Relaxed structures from a DFT study of the aqueous cleavage of the In-O bond of In(OH)2(H2O)-OIn(OH)2(H2O) (a cluster model of In2O3) by acid hydrolysis with H3O⁺; 3 further explicit waters, hydrolysis

They can include metastable forms and fragments. Learned potentials proposed many of the starting structures.

The products' complex (17 H, 2 In and 11 O atoms, charge +1, singlet), relaxed in B3LYP-D4 in a continuum of water:
30
pbc="F F F"
O -2.141 -0.575 0.988
In -1.401 1.165 1.866
O -0.43 2.307 0.422
O -1.696 1.674 3.835
O 0.602 0.302 2.391
In 1.148 -0.976 -1.341
O 0.402 -1.86 -3.052
O 2.05 -0.199 0.37
O -0.073 0.876 -1.66
O 2.882 -0.036 -2.587
O -0.351 -2.029 -0.068
O 2.574 -2.798 -1.063
O -3.466 2.184 1.336
H -2.676 -1.082 1.617
H -0.96 3.086 0.192
H 1.187 0.083 1.565
H -2.599 2.006 3.952
H 1.091 -1.886 -3.733
H 2.551 0.604 0.161
H -0.236 1.462 -0.826
H -0.943 0.69 -2.047
H 2.571 0.465 -3.36
H 0.546 -0.512 2.915
H 3.426 0.59 -2.078
H -1.091 -1.447 0.366
H -0.807 -2.735 -0.553
H 2.206 -3.636 -1.391
H 2.818 -2.964 -0.137
H -3.695 2.103 0.395
H -3.488 3.137 1.524

The reactants' complex (17 H, 2 In and 11 O atoms, charge +1, singlet), relaxed in B3LYP-D4 in a continuum of water:
30
pbc="F F F"
O -0.683 -1.635 1.838
In 0.191 0.221 1.4
O 1.604 2.091 -1.626
O 1.826 -0.949 0.377
O -1.131 0.451 -0.327
In -0.971 -0.944 -1.921
O -2.434 -1.222 -3.325
O -1.729 -2.399 -0.37
O -0.073 0.749 -3.165
O 1.541 0.037 3.279
O -1.317 1.276 2.813
O 1.07 2.064 0.975
O 0.899 -1.86 -1.836
H -1.359 -1.546 2.526
H 1.722 3.017 -1.885
H -1.33 -2.15 0.55
H 1.519 -1.32 -0.53
H -3.07 -1.877 -2.999
H -1.465 -3.316 -0.548
H 0.542 1.304 -2.591
H -0.739 1.36 -3.519
H 1.373 0.724 3.947
H -1.051 1.353 -0.676
H 1.417 -0.808 3.744
H -2.19 0.849 2.841
H -1.489 2.199 2.563
H 1.876 2.188 1.498
H 1.41 2.108 -0.639
H 1.448 -1.582 -2.585
H 2.595 -0.386 0.19
